First-principles data

Within r2SCAN+rVV10, a single Zr atom on free-standing graphene with a four-atom hole made by removing one C and the three atoms bonded to it, whose 6 rim atoms each carry one H (remark: this method missed its lab check) is found to have an adsorption energy at the most stable site, relative to the isolated atom (positive = bound) of 3.63 eV, an E_TS (through-sheet penetration, free atom = 0) of -3.33 eV, a formation energy at the most stable site, referenced to bulk Zr of 2.33 eV, an energy relative to bulk Zr at the transition state for passing through of 2.62 eV, a ΔE at the most stable site, relative to an adatom on the defect-free sheet of -1.77 eV and an energy at the through-sheet saddle point with respect to an adatom on the defect-free sheet of -1.47 eV.
The F_Al–O_i pair (with F off-center) in Al (Fm-3m, #225) (separated by 2.66 Å, 1 host atom adjacent to both, 3 Al around F, 4 Al around O, 108-site supercell) was studied in RPBE on rescaled r2SCAN geometries (remark: not checked against measurements; takes r2SCAN's k-mesh correction, which is too large for this functional; may include binding to the vacancy beside F; the interaction reaches far, so further shells and periodic images may matter), where its binding energy (positive for attraction) equals 0.248 eV.
one Al atom on free-standing graphene with a trivacancy was studied in HSE06+rVV10 on r2SCAN+rVV10 geometries (remark: the same calculation in r2SCAN+rVV10 missed its lab check), where its adsorption energy at the most stable site, relative to the isolated atom (positive = bound) equals 6.56 eV, its E_TS (through-sheet penetration, free atom = 0) equals -6.52 eV, its ΔE at the most stable site, relative to an adatom on the defect-free sheet equals -5.43 eV and its energy at the through-sheet saddle point with respect to an adatom on the defect-free sheet equals -5.39 eV.
single Fe atom on freestanding GaSe monolayer with one Se vacancy in the top Se layer was studied in RPBE on r2SCAN+rVV10 geometries (remark: the same calculation in r2SCAN+rVV10 missed its lab check), where its adsorption energy at the most stable site, relative to the isolated atom (positive = bound) equals 3.86 eV, its E_TS (through-sheet penetration, free atom = 0) equals -1.41 eV, its ΔE at the most stable site, relative to an adatom on the defect-free sheet equals -3.48 eV and its energy at the through-sheet saddle point with respect to an adatom on the defect-free sheet equals -1.03 eV.
Within r2SCAN meta-GGA, the Ag_Cu-N_i pair in Cu (Fm-3m, #225) (supercell of 108 sites, pair distance 4.03 Å, 1 shared host neighbour, N with 6 neighbouring Cu) (remark: not checked against measurements) is found to have a binding energy (positive for attraction) of 0.009 eV.
one Y atom on a free-standing 1H-WS2 sheet with a WS3 vacancy complex cut from the top side, three S neighbours of the missing W being absent was studied in r2SCAN+rVV10 (remark: this method missed its lab check), where its adsorption energy at the most stable site, relative to the isolated atom (positive = bound) equals 6.84 eV, its E_TS (through-sheet penetration, free atom = 0) equals -6.00 eV, its formation energy at the most stable site, referenced to bulk Y equals -2.51 eV, its energy relative to bulk Y at the transition state for passing through equals -1.66 eV, its ΔE at the most stable site, relative to an adatom on the defect-free sheet equals -4.86 eV and its energy at the through-sheet saddle point with respect to an adatom on the defect-free sheet equals -4.02 eV.
single Ni atom on freestanding pristine monolayer 1T-PtS2 was studied in r2SCAN+rVV10 (remark: this method missed its lab check), where its adsorption energy at the most stable site, relative to the isolated atom (positive = bound) equals 2.92 eV and its formation energy at the most stable site, referenced to bulk Ni equals 1.93 eV.
one Co atom on free-standing monolayer 1H-WS2 with a vacancy of one W and three of its S neighbours (cut from the upper face) was studied in r2SCAN+rVV10 (remark: this method missed its lab check), where its adsorption energy at the most stable site, relative to the isolated atom (positive = bound) equals 5.26 eV, its E_TS (through-sheet penetration, free atom = 0) equals -5.23 eV, its formation energy at the most stable site, referenced to bulk Co equals -0.37 eV, its energy relative to bulk Co at the transition state for passing through equals -0.33 eV, its ΔE at the most stable site, relative to an adatom on the defect-free sheet equals -3.12 eV and its energy at the through-sheet saddle point with respect to an adatom on the defect-free sheet equals -3.08 eV.
one W atom on suspended single-layer h-BN with a double vacancy was studied in HSE06+rVV10 on r2SCAN+rVV10 geometries (remark: the same calculation in r2SCAN+rVV10 missed its lab check), where its adsorption energy at the most stable site, relative to the isolated atom (positive = bound) equals 9.30 eV, its E_TS (through-sheet penetration, free atom = 0) equals -8.19 eV, its ΔE at the most stable site, relative to an adatom on the defect-free sheet equals -8.97 eV and its energy at the through-sheet saddle point with respect to an adatom on the defect-free sheet equals -7.86 eV.
Within HSE06+rVV10 on r2SCAN+rVV10 geometries, one Ir atom on free-standing monolayer 1H-MoTe2 with two Te vacancies, one in each face and as close as they can be (remark: the same calculation in r2SCAN+rVV10 missed its lab check) is found to have an adsorption energy at the most stable site, relative to the isolated atom (positive = bound) of 6.88 eV, an E_TS (through-sheet penetration, free atom = 0) of -6.76 eV, a ΔE at the most stable site, relative to an adatom on the defect-free sheet of -3.51 eV and an energy at the through-sheet saddle point with respect to an adatom on the defect-free sheet of -3.39 eV.
Within RPBE on r2SCAN+rVV10 geometries, one Al atom on free-standing monolayer 1T-HfSe2 with one Se vacancy in the upper face (remark: the same calculation in r2SCAN+rVV10 missed its lab check) is found to have an adsorption energy at the most stable site, relative to the isolated atom (positive = bound) of 2.08 eV, an E_TS (through-sheet penetration, free atom = 0) of -0.68 eV, a ΔE at the most stable site, relative to an adatom on the defect-free sheet of -0.10 eV and an energy at the through-sheet saddle point with respect to an adatom on the defect-free sheet of 1.30 eV.
one Sc atom on substrate-free graphene with a hexagonal six-atom vacancy whose 6 undercoordinated edge atoms are exchanged for N was studied in HSE06+rVV10 on r2SCAN+rVV10 geometries (remark: the same calculation in r2SCAN+rVV10 missed its lab check), where its adsorption energy at the most stable site, relative to the isolated atom (positive = bound) equals 6.81 eV and its ΔE at the most stable site, relative to an adatom on the defect-free sheet equals -5.61 eV.
Within r2SCAN+rVV10 on rev-vdW-DF2 geometries, one Ir atom on free-standing monolayer 1H-TaS2 with O in place of one S of the upper face (remark: this method missed its lab check; noisy, as this method makes the sheet falsely magnetic) is found to have an adsorption energy at the most stable site, relative to the isolated atom (positive = bound) of 6.71 eV, an E_TS (through-sheet penetration, free atom = 0) of -3.26 eV, a ΔE at the most stable site, relative to an adatom on the defect-free sheet of -1.57 eV and an energy at the through-sheet saddle point with respect to an adatom on the defect-free sheet of 1.89 eV.
one Ag atom on free-standing pristine monolayer h-BN, at 2% biaxial tension was studied in HSE06+rVV10 on r2SCAN+rVV10 geometries (remark: the same calculation in r2SCAN+rVV10 missed its lab check), where its adsorption energy at the most stable site, relative to the isolated atom (positive = bound) equals 0.19 eV and its E_TS (through-sheet penetration, free atom = 0) equals 8.77 eV.
Within HSE06+rVV10 on r2SCAN+rVV10 geometries, one tungsten atom on an unsupported 1H-WS2 monolayer with a pair of sulfur vacancies stacked directly above one another in the two faces (remark: the same calculation in r2SCAN+rVV10 missed its lab check) is found to have an adsorption energy at the most stable site, relative to the isolated atom (positive = bound) of 4.74 eV, an E_TS (through-sheet penetration, free atom = 0) of -1.54 eV, a ΔE at the most stable site, relative to an adatom on the defect-free sheet of -3.38 eV and an energy at the through-sheet saddle point with respect to an adatom on the defect-free sheet of -0.19 eV.
Within RPBE on r2SCAN+rVV10 geometries, single Ag atom on free-standing ML 1H-MoSe2 with a pair of nearest-neighbour vacant Se columns (remark: the same calculation in r2SCAN+rVV10 missed its lab check) is found to have an adsorption energy at the most stable site, relative to the isolated atom (positive = bound) of 1.58 eV, an E_TS (through-sheet penetration, free atom = 0) of -0.37 eV, a ΔE at the most stable site, relative to an adatom on the defect-free sheet of -1.42 eV and an energy at the through-sheet saddle point with respect to an adatom on the defect-free sheet of -0.20 eV.
Within RPBE on r2SCAN+rVV10 geometries, an isolated Cu atom on suspended defect-free single-layer 2H-MoS2, strained 4% biaxially in tension (remark: the same calculation in r2SCAN+rVV10 missed its lab check) is found to have an adsorption energy at the most stable site, relative to the isolated atom (positive = bound) of 1.11 eV and an E_TS (through-sheet penetration, free atom = 0) of 1.80 eV.
single Zn atom on freestanding pristine monolayer 1T-TiS2 was studied in HSE06+rVV10 on r2SCAN+rVV10 geometries (remark: the same calculation in r2SCAN+rVV10 missed its lab check), where its adsorption energy at the most stable site, relative to the isolated atom (positive = bound) equals 0.70 eV and its E_TS (through-sheet penetration, free atom = 0) equals 1.39 eV.
Within rev-vdW-DF2 on r2SCAN+rVV10 geometries, a single Sb adatom on suspended single-layer 1H-MoS2 in which one vertical S pair is replaced by O (remark: the same calculation in r2SCAN+rVV10 missed its lab check) is found to have an adsorption energy at the most stable site, relative to the isolated atom (positive = bound) of 0.42 eV and a ΔE at the most stable site, relative to an adatom on the defect-free sheet of 0.08 eV.
Hf single atom + V_S(top) in free-standing 1T-HfS2 monolayer was studied in rev-vdW-DF2 on r2SCAN+rVV10 geometries (remark: the same calculation in r2SCAN+rVV10 missed its lab check; a site away from the opening is lower), where its adsorption energy at the most stable site, relative to the isolated atom (positive = bound) equals 5.29 eV and its ΔE at the most stable site, relative to an adatom on the defect-free sheet equals -0.38 eV.
Within rev-vdW-DF2 on r2SCAN+rVV10 geometries, Ta adatom on free-standing single-layer 1T-PtSe2 with a V_Pt monovacancy (remark: the same calculation in r2SCAN+rVV10 missed its lab check; the atom pulls one of the sheet's from its place; a much deeper state that heals the lattice may be missing) is found to have an adsorption energy at the most stable site, relative to the isolated atom (positive = bound) of 11.63 eV.
one Ag atom on free-standing monolayer 1T-ZrS2 with two S vacancies, one in each face and as close as they can be was studied in RPBE on r2SCAN+rVV10 geometries (remark: the same calculation in r2SCAN+rVV10 missed its lab check; the empty opening is metastable), where its adsorption energy at the most stable site, relative to the isolated atom (positive = bound) equals 2.00 eV, its E_TS (through-sheet penetration, free atom = 0) equals -0.45 eV, its ΔE at the most stable site, relative to an adatom on the defect-free sheet equals -1.13 eV and its energy at the through-sheet saddle point with respect to an adatom on the defect-free sheet equals 0.43 eV.
Within rev-vdW-DF2 on r2SCAN+rVV10 geometries, single Pt atom on free-standing monolayer 1H-MoSe2 with a single Mo vacancy (remark: the same calculation in r2SCAN+rVV10 missed its lab check) is found to have an adsorption energy at the most stable site, relative to the isolated atom (positive = bound) of 7.94 eV, an E_TS (through-sheet penetration, free atom = 0) of -7.79 eV, a ΔE at the most stable site, relative to an adatom on the defect-free sheet of -4.99 eV and an energy at the through-sheet saddle point with respect to an adatom on the defect-free sheet of -4.84 eV.
Within RPBE on r2SCAN+rVV10 geometries, 1T-ZrS2 monolayer, free-standing, with adjacent upper-face and lower-face S vacancies at minimum separation and one Li atom (remark: the same calculation in r2SCAN+rVV10 missed its lab check; the empty opening is metastable; a site away from the opening is lower) is found to have an adsorption energy at the most stable site, relative to the isolated atom (positive = bound) of 2.64 eV and a ΔE at the most stable site, relative to an adatom on the defect-free sheet of 0.18 eV.
one niobium atom on a suspended hexagonal BN single layer with one nitrogen monovacancy was studied in rev-vdW-DF2 on r2SCAN+rVV10 geometries (remark: the same calculation in r2SCAN+rVV10 missed its lab check; a lower state that displaces an atom of the sheet isn't counted), where its adsorption energy at the most stable site, relative to the isolated atom (positive = bound) equals 4.29 eV and its ΔE at the most stable site, relative to an adatom on the defect-free sheet equals -3.26 eV.
one Zr atom on suspended single-layer h-BN with a double vacancy was studied in HSE06+rVV10 on r2SCAN+rVV10 geometries (remark: the same calculation in r2SCAN+rVV10 missed its lab check), where its adsorption energy at the most stable site, relative to the isolated atom (positive = bound) equals 9.64 eV and its ΔE at the most stable site, relative to an adatom on the defect-free sheet equals -8.53 eV.
Within PBEsol on rescaled r2SCAN geometries, the complex of two aluminum atoms replacing two molybdenum atoms in Mo (Im-3m, #229) (cell with 108 lattice sites, actual separation 5.23 Å, nominal site separation 5.23 Å, 2 mutual host neighbours) (remark: the same calculation in r2SCAN missed its lab check on indium's pairs in Cu and Ag; may not be converged with the k-mesh) is found to have a binding energy (positive for attraction) of 0.031 eV.
1T-HfS2 monolayer, free-standing, with adjacent upper-face and lower-face S vacancies at minimum separation and one W atom was studied in RPBE on r2SCAN+rVV10 geometries (remark: the same calculation in r2SCAN+rVV10 missed its lab check), where its adsorption energy at the most stable site, relative to the isolated atom (positive = bound) equals 4.66 eV, its E_TS (through-sheet penetration, free atom = 0) equals -3.12 eV, its ΔE at the most stable site, relative to an adatom on the defect-free sheet equals -0.60 eV and its energy at the through-sheet saddle point with respect to an adatom on the defect-free sheet equals 0.95 eV.
isolated Sb atom on defective free-standing ML 1H-MoTe2 (one V_Te, upper Te sublayer) was studied in rev-vdW-DF2 on r2SCAN+rVV10 geometries (remark: the same calculation in r2SCAN+rVV10 missed its lab check), where its adsorption energy at the most stable site, relative to the isolated atom (positive = bound) equals 4.10 eV, its E_TS (through-sheet penetration, free atom = 0) equals 1.27 eV, its ΔE at the most stable site, relative to an adatom on the defect-free sheet equals -3.52 eV and its energy at the through-sheet saddle point with respect to an adatom on the defect-free sheet equals 1.84 eV.
Within rev-vdW-DF2 on r2SCAN+rVV10 geometries, one In atom on free-standing graphene with a single C vacancy (remark: the same calculation in r2SCAN+rVV10 missed its lab check) is found to have an adsorption energy at the most stable site, relative to the isolated atom (positive = bound) of 2.71 eV, an E_TS (through-sheet penetration, free atom = 0) of 1.62 eV, a ΔE at the most stable site, relative to an adatom on the defect-free sheet of -1.77 eV and an energy at the through-sheet saddle point with respect to an adatom on the defect-free sheet of 2.56 eV.
one Rh adatom on free-standing monolayer 1H-MoS2 with a 21.8° pentagon-heptagon tilt boundary containing S-S bonds was studied in r2SCAN+rVV10 (remark: this method missed its lab check), where its adsorption energy at the most stable site, relative to the isolated atom (positive = bound) equals 6.46 eV, its E_TS (through-sheet penetration, free atom = 0) equals -4.60 eV, its formation energy at the most stable site, referenced to bulk Rh equals -0.67 eV, its energy relative to bulk Rh at the transition state for passing through equals 1.19 eV, its ΔE at the most stable site, relative to an adatom on the defect-free sheet equals -3.48 eV and its energy at the through-sheet saddle point with respect to an adatom on the defect-free sheet equals -1.61 eV.
Within HSE06+rVV10 on r2SCAN+rVV10 geometries, a single Pb adatom on free-standing monolayer h-BN containing a B monovacancy with its 3 edge atoms substituted by O (remark: the same calculation in r2SCAN+rVV10 missed its lab check) is found to have an adsorption energy at the most stable site, relative to the isolated atom (positive = bound) of 0.58 eV, an E_TS (through-sheet penetration, free atom = 0) of 5.58 eV, a ΔE at the most stable site, relative to an adatom on the defect-free sheet of -0.07 eV and an energy at the through-sheet saddle point with respect to an adatom on the defect-free sheet of 6.09 eV.